{"formula": "V_O near the orthorhombic HfO₂(100)/amorphous SiO₂ interface", "case": "0.7 Å into the orthorhombic HfO2 from interface 1, total charge +1, reaction: H in the O vacancy → the vacancy + H on a nearby anion", "xc": "HSE06 + transition-state theory with a kT/h prefactor", "remark": "one path at one site in one model; not checked against measurements", "order of magnitude, log10(k/s⁻¹), of the forward rate with zero-point vibrational energy correction at 125 °C": -26.7, "order of magnitude, log10(k/s⁻¹), of the forward rate with zero-point vibrational energy correction at 400 °C": -10.3, "zero-point-corrected log10 of the reverse reaction rate in s⁻¹ at 125 °C": 9.1, "zero-point-corrected log10 of the reverse reaction rate in s⁻¹ at 400 °C": 10.9}
{"formula": "C DB with three Si nearest neighbours near the interface of SiO₂/4H-SiC, polar faces", "case": "0.8 Å into the 4H-SiC from interface 2, the C face, (000-1), of 4H-SiC against SiO2, total charge 0, reaction: C-F + H2O → C-OH + HF", "xc": "HSE06 + transition-state theory with a kT/h prefactor", "remark": "one path at one site in one model; the reactants have a lower arrangement; not checked against measurements", "order of magnitude, log10(k/s⁻¹), of the forward rate with zero-point vibrational energy correction at 125 °C": -33.9, "order of magnitude, log10(k/s⁻¹), of the forward rate with zero-point vibrational energy correction at 400 °C": -14.5}
{"formula": "V_O near the a-SiO₂/a-InGaZnO₄ interface", "case": "5.9 Å into the amorphous SiO2 from interface 2, total charge 0, reaction: Si-Si + H2O → Si-OH + H-Si", "xc": "r2SCAN + transition-state theory with a kT/h prefactor", "remark": "one path at one site in one model; not checked against measurements", "order of magnitude, log10(k/s⁻¹), of the forward rate with zero-point vibrational energy correction at 125 °C": -8.9, "order of magnitude, log10(k/s⁻¹), of the forward rate with zero-point vibrational energy correction at 400 °C": 0.2, "zero-point-corrected log10 of the reverse reaction rate in s⁻¹ at 125 °C": -9.3, "zero-point-corrected log10 of the reverse reaction rate in s⁻¹ at 400 °C": 0.0}
{"formula": "C dangling bond (backed by three C) near the interface of SiO2 on diamond(111)", "case": "0.7 Å into the diamond from interface 1, total charge 0, reaction: C• + H2 → C-H + H", "xc": "r2SCAN+rVV10 + transition-state theory with a kT/h prefactor", "remark": "one path at one site in one model; not checked against measurements", "order of magnitude, log10(k/s⁻¹), of the forward rate with zero-point vibrational energy correction at 125 °C": 6.1, "order of magnitude, log10(k/s⁻¹), of the forward rate with zero-point vibrational energy correction at 400 °C": 9.1, "zero-point-corrected log10 of the reverse reaction rate in s⁻¹ at 125 °C": 7.8, "zero-point-corrected log10 of the reverse reaction rate in s⁻¹ at 400 °C": 10.1}
{"formula": "a Ge dangling bond (backed by three Ge) near the interface of GeO2 on Ge(001)", "case": "1.5 Å into the Ge from interface 2, total charge +1, reaction: Ge-H + H in a bond of the channel → bare Ge + H2", "xc": "r2SCAN + transition-state theory with a kT/h prefactor", "remark": "one path at one site in one model; an end point may not be fully relaxed; more than one step, with one saddle converged; not checked against measurements", "order of magnitude, log10(k/s⁻¹), of the forward rate with zero-point vibrational energy correction at 125 °C": 5.4, "order of magnitude, log10(k/s⁻¹), of the forward rate with zero-point vibrational energy correction at 400 °C": 8.7}
{"formula": "Si dangling orbital (•Si≡Ge2O) in the near-interface region of HfO₂/SiO₂ on (001)-oriented Si₀.₇₅Ge₀.₂₅ strained to the Si lattice", "case": "0.4 Å into the Si0.75Ge0.25 from interface 4, the lower (001) face of Si0.75Ge0.25 against SiO2, total charge 0, reaction: Si-H + H′2 → Si-H′ + HH′", "xc": "RPBE + transition-state theory with a kT/h prefactor", "remark": "one path at one site in one model; the reactants have a lower arrangement; the same calculation in HSE06 missed its lab check", "order of magnitude, log10(k/s⁻¹), of the forward rate with zero-point vibrational energy correction at 125 °C": -6.8, "order of magnitude, log10(k/s⁻¹), of the forward rate with zero-point vibrational energy correction at 400 °C": 1.5}
{"formula": "O₂Si≡Si• centre near the SiO₂/Si(001) interface, model 2", "case": "0.9 Å into the amorphous SiO2 from interface 1, total charge 0, reaction: Si• + HCl → Si-Cl + H", "xc": "r2SCAN + transition-state theory with a kT/h prefactor", "remark": "one path at one site in one model; a route with other bond changes is lower; not checked against measurements", "order of magnitude, log10(k/s⁻¹), of the forward rate with zero-point vibrational energy correction at 125 °C": 7.2, "order of magnitude, log10(k/s⁻¹), of the forward rate with zero-point vibrational energy correction at 400 °C": 9.8, "zero-point-corrected log10 of the reverse reaction rate in s⁻¹ at 125 °C": 7.7, "zero-point-corrected log10 of the reverse reaction rate in s⁻¹ at 400 °C": 10.0}
{"formula": "SiO2 on Si0.5Ge0.5(001) strained to Si", "case": "Si dangling bond (backed by two Si and one Ge, a model of the Pb1 centre) near the interface, 1.0 Å into the Si0.5Ge0.5 from interface 1, total charge +1, reaction: Si-H + H in a bond of the channel → bare Si + H2", "xc": "HISS + transition-state theory with a kT/h prefactor", "remark": "one path at one site in one model; the reactants have a lower arrangement; the same calculation in HSE06 missed its lab check", "order of magnitude, log10(k/s⁻¹), of the forward rate with zero-point vibrational energy correction at 125 °C": 3.8, "order of magnitude, log10(k/s⁻¹), of the forward rate with zero-point vibrational energy correction at 400 °C": 7.8}
{"formula": "V_O near the a-HfO₂/a-In₃GaZn₂O₈ interface", "case": "1.2 Å into the amorphous In3GaZn2O8 from interface 1, total charge +1, reaction: H in the O vacancy → the vacancy + H on a nearby anion", "xc": "HISS + transition-state theory with a kT/h prefactor", "remark": "one path at one site in one model; not checked against measurements", "order of magnitude, log10(k/s⁻¹), of the forward rate with zero-point vibrational energy correction at 125 °C": -0.2, "order of magnitude, log10(k/s⁻¹), of the forward rate with zero-point vibrational energy correction at 400 °C": 5.4}
{"formula": "V_O near the a-HfO₂/a-Al₂O₃ interface", "case": "1.9 Å into the amorphous Al2O3 from interface 1, total charge 0, reaction: the O vacancy + H2 → 2 H on its cations", "xc": "HISS + transition-state theory with a kT/h prefactor", "remark": "one path at one site in one model; not checked against measurements", "order of magnitude, log10(k/s⁻¹), of the forward rate with zero-point vibrational energy correction at 125 °C": 1.1, "order of magnitude, log10(k/s⁻¹), of the forward rate with zero-point vibrational energy correction at 400 °C": 6.1, "zero-point-corrected log10 of the reverse reaction rate in s⁻¹ at 125 °C": -14.5, "zero-point-corrected log10 of the reverse reaction rate in s⁻¹ at 400 °C": -3.0}
{"formula": "near-interface N dangling bond back-bonded to two Si for Si₃N₄ on polar GaN faces", "case": "5.2 Å into the amorphous Si3N4 from interface 1, the Ga face, (0001), of GaN against Si3N4, total charge 0, reaction: N• + H2 → N-H + H", "xc": "RPBE + transition-state theory with a kT/h prefactor", "remark": "one path at one site in one model; not checked against measurements", "order of magnitude, log10(k/s⁻¹), of the forward rate with zero-point vibrational energy correction at 125 °C": 8.1, "order of magnitude, log10(k/s⁻¹), of the forward rate with zero-point vibrational energy correction at 400 °C": 10.3, "zero-point-corrected log10 of the reverse reaction rate in s⁻¹ at 125 °C": 6.9, "zero-point-corrected log10 of the reverse reaction rate in s⁻¹ at 400 °C": 9.6}
{"formula": "As dangling bond (back-bonded to two Ga) near the Al₂O₃/As-terminated GaAs(001) interface", "case": "0.7 Å into the GaAs from interface 1, the upper As-terminated (001) face of GaAs against Al2O3, total charge 0, reaction: among the atoms of As• + HF, a step that breaks As-As, O-Al and F-H and forms As-H, As-As and Al-F", "xc": "HSE06 + transition-state theory with a kT/h prefactor", "remark": "one path at one site in one model; a more direct path may be much lower; an end point may not be fully relaxed; may include a change elsewhere in the stack; not checked against measurements", "order of magnitude, log10(k/s⁻¹), of the forward rate with zero-point vibrational energy correction at 125 °C": 9.3, "order of magnitude, log10(k/s⁻¹), of the forward rate with zero-point vibrational energy correction at 400 °C": 11.0}
{"formula": "V_O near the orthorhombic Hf₀.₅Zr₀.₅O₂(100)/amorphous SiO₂ interface", "case": "0.7 Å into the orthorhombic Hf0.5Zr0.5O2 from interface 1, total charge +1, reaction: H in the O vacancy → the vacancy + H on a nearby anion", "xc": "HSE06 + transition-state theory with a kT/h prefactor", "remark": "one path at one site in one model; not checked against measurements", "order of magnitude, log10(k/s⁻¹), of the forward rate with zero-point vibrational energy correction at 125 °C": -25.3, "order of magnitude, log10(k/s⁻¹), of the forward rate with zero-point vibrational energy correction at 400 °C": -9.5, "zero-point-corrected log10 of the reverse reaction rate in s⁻¹ at 125 °C": 8.6, "zero-point-corrected log10 of the reverse reaction rate in s⁻¹ at 400 °C": 10.6}
{"formula": "an N dangling bond (backed by three Ga) near the interface of Si3N4 on the polar faces of Al0.25Ga0.75N", "case": "0.9 Å into the Al0.25Ga0.75N from interface 2, the N face, (000-1), of Al0.25Ga0.75N against Si3N4, total charge 0, reaction: N-H + H′2 → N-H′ + HH′", "xc": "HSE06 + transition-state theory with a kT/h prefactor", "remark": "one path at one site in one model; an end point may not be fully relaxed; more than one step, with one saddle converged; not checked against measurements", "order of magnitude, log10(k/s⁻¹), of the forward rate with zero-point vibrational energy correction at 125 °C": 2.7, "order of magnitude, log10(k/s⁻¹), of the forward rate with zero-point vibrational energy correction at 400 °C": 7.1}
{"formula": "V_O near the a-Al₂O₃/a-In₃GaZn₂O₈ interface", "case": "5.2 Å into the amorphous Al2O3 from interface 1, total charge +1, reaction: H in the O vacancy → the vacancy + H on a nearby anion", "xc": "HISS + transition-state theory with a kT/h prefactor", "remark": "one path at one site in one model; may include a change elsewhere in the stack; not checked against measurements", "order of magnitude, log10(k/s⁻¹), of the forward rate with zero-point vibrational energy correction at 125 °C": -34.8, "order of magnitude, log10(k/s⁻¹), of the forward rate with zero-point vibrational energy correction at 400 °C": -15.1, "zero-point-corrected log10 of the reverse reaction rate in s⁻¹ at 125 °C": -4.0, "zero-point-corrected log10 of the reverse reaction rate in s⁻¹ at 400 °C": 3.1}
{"formula": "O vacancy near the interface of HfO2/SiO2 on Si(001) (model 2)", "case": "0.8 Å into the amorphous SiO2 from interface 1, the upper (001) face of Si against SiO2, total charge 0, reaction: Si-Si + H2O → Si-OH + H-Si", "xc": "HISS + transition-state theory with a kT/h prefactor", "remark": "one path at one site in one model; not checked against measurements", "order of magnitude, log10(k/s⁻¹), of the forward rate with zero-point vibrational energy correction at 125 °C": 0.5, "order of magnitude, log10(k/s⁻¹), of the forward rate with zero-point vibrational energy correction at 400 °C": 5.8, "zero-point-corrected log10 of the reverse reaction rate in s⁻¹ at 125 °C": -25.2, "zero-point-corrected log10 of the reverse reaction rate in s⁻¹ at 400 °C": -9.4}
{"formula": "Ge dangling bond back-bonded to three Ge atoms near the SiO₂/Ge(001) interface", "case": "0.7 Å into the Ge from interface 1, total charge 0, reaction: Ge• + HF → Ge-F + H", "xc": "RPBE + transition-state theory with a kT/h prefactor", "remark": "one path at one site in one model; the released atom ends up bonded, not free; an end point may not be fully relaxed; not checked against measurements", "order of magnitude, log10(k/s⁻¹), of the forward rate with zero-point vibrational energy correction at 125 °C": -6.7, "order of magnitude, log10(k/s⁻¹), of the forward rate with zero-point vibrational energy correction at 400 °C": 1.5, "zero-point-corrected log10 of the reverse reaction rate in s⁻¹ at 125 °C": 1.0, "zero-point-corrected log10 of the reverse reaction rate in s⁻¹ at 400 °C": 6.1}
{"formula": "Si dangling bond back-bonded to three Si atoms near the HfO₂/Si(001) interface", "case": "0.6 Å into the Si from interface 1, the upper (001) face of Si against HfO2, total charge 0, reaction: among the atoms of Si• + HF, a step that breaks Si-Si, Hf-F and O-H and forms Si-F, Si-H and O-Hf", "xc": "RPBE + transition-state theory with a kT/h prefactor", "remark": "one path at one site in one model; a more direct path may be much lower; an end point may not be fully relaxed; more than one step, with one saddle converged; not checked against measurements", "order of magnitude, log10(k/s⁻¹), of the forward rate with zero-point vibrational energy correction at 125 °C": -3.5, "order of magnitude, log10(k/s⁻¹), of the forward rate with zero-point vibrational energy correction at 400 °C": 3.4}
{"formula": "ordinary Ga–O bond in the vicinity of the interface of amorphous Al₂O₃ on amorphous InGa₃Zn₂O₈", "case": "0.9 Å into the amorphous InGa3Zn2O8 from interface 2, total charge 0, reaction: Ga-O + H2 → Ga-H + H-O", "xc": "RPBE + transition-state theory with a kT/h prefactor", "remark": "one path at one site in one model; not checked against measurements", "order of magnitude, log10(k/s⁻¹), of the forward rate with zero-point vibrational energy correction at 125 °C": 1.6, "order of magnitude, log10(k/s⁻¹), of the forward rate with zero-point vibrational energy correction at 400 °C": 6.4, "zero-point-corrected log10 of the reverse reaction rate in s⁻¹ at 125 °C": 10.6, "zero-point-corrected log10 of the reverse reaction rate in s⁻¹ at 400 °C": 11.8}
{"formula": "S vacancy near the interface of an amorphous SiO₂ layer on a MoS₂ monolayer", "case": "1.5 Å into the monolayer MoS2 from interface 1, total charge 0, reaction: the S vacancy + H2 → 2 H on its cations", "xc": "HSE06+D3(BJ) + transition-state theory with a kT/h prefactor", "remark": "one path at one site in one model; a higher saddle may be missing; a lower spin state wasn't relaxed; not checked against measurements", "order of magnitude, log10(k/s⁻¹), of the forward rate with zero-point vibrational energy correction at 125 °C": 3.8, "order of magnitude, log10(k/s⁻¹), of the forward rate with zero-point vibrational energy correction at 400 °C": 7.7, "zero-point-corrected log10 of the reverse reaction rate in s⁻¹ at 125 °C": -0.2, "zero-point-corrected log10 of the reverse reaction rate in s⁻¹ at 400 °C": 5.4}
{"formula": "V_O near the a-HfO₂/a-InGa₃Zn₂O₈ interface", "case": "5.8 Å into the amorphous HfO2 from interface 1, total charge +2, reaction: H in the O vacancy + H on a nearby anion → the vacancy + H2", "xc": "HISS + transition-state theory with a kT/h prefactor", "remark": "one path at one site in one model; not checked against measurements", "order of magnitude, log10(k/s⁻¹), of the forward rate with zero-point vibrational energy correction at 125 °C": 3.6, "order of magnitude, log10(k/s⁻¹), of the forward rate with zero-point vibrational energy correction at 400 °C": 7.7, "zero-point-corrected log10 of the reverse reaction rate in s⁻¹ at 125 °C": 8.5, "zero-point-corrected log10 of the reverse reaction rate in s⁻¹ at 400 °C": 10.5}
{"formula": "S vacancy near the interface of an amorphous HfO₂ layer on a WS₂ monolayer", "case": "1.5 Å into the monolayer WS2 from interface 1, total charge 0, reaction: the S vacancy + H2 → 2 H on its cations", "xc": "RPBE + transition-state theory with a kT/h prefactor", "remark": "one path at one site in one model; not checked against measurements", "order of magnitude, log10(k/s⁻¹), of the forward rate with zero-point vibrational energy correction at 125 °C": 5.3, "order of magnitude, log10(k/s⁻¹), of the forward rate with zero-point vibrational energy correction at 400 °C": 8.6, "zero-point-corrected log10 of the reverse reaction rate in s⁻¹ at 125 °C": 0.1, "zero-point-corrected log10 of the reverse reaction rate in s⁻¹ at 400 °C": 5.6}
{"formula": "O vacancy in the near-interface region of SiO₂ on strained Si₀.₇₅Ge₀.₂₅(001) (matched to Si)", "case": "0.1 Å into the amorphous SiO2 from interface 1, total charge 0, reaction: Si-Si + H2O → Si-OH + H-Si", "xc": "RPBE + transition-state theory with a kT/h prefactor", "remark": "one path at one site in one model; not checked against measurements", "order of magnitude, log10(k/s⁻¹), of the forward rate with zero-point vibrational energy correction at 125 °C": -4.6, "order of magnitude, log10(k/s⁻¹), of the forward rate with zero-point vibrational energy correction at 400 °C": 2.8, "zero-point-corrected log10 of the reverse reaction rate in s⁻¹ at 125 °C": -16.7, "zero-point-corrected log10 of the reverse reaction rate in s⁻¹ at 400 °C": -4.3}
{"formula": "a regular Ga-O bond near the interface of Al2O3 on GaN(0001)", "case": "0.1 Å into the amorphous Al2O3 from interface 1, the Ga face, (0001), of GaN against Al2O3, total charge 0, reaction: Ga-O + H2 → Ga-H + H-O", "xc": "RPBE + transition-state theory with a kT/h prefactor", "remark": "one path at one site in one model; not checked against measurements", "order of magnitude, log10(k/s⁻¹), of the forward rate with zero-point vibrational energy correction at 125 °C": 2.0, "order of magnitude, log10(k/s⁻¹), of the forward rate with zero-point vibrational energy correction at 400 °C": 6.7}